Calculated properties

formula & case & functional & remark & ³⁹K nuclear quadrupole coupling constant (NQCC), eQV_zz/h [MHz] & local spin population from Voronoi analysis [electrons] \\
\hline
α-quartz silica & Zr_Si–Kᵢ complex, charge 0, spin 1/2, about C1 symmetry, nucleus: K with 8 O at 2.43 to 3.04 Å, part of the defect, 3.22 Å from the atom with the most spin & PBEsol on HSE06 geometries & this charge is never the stable one & -4.94 & 0.012 \\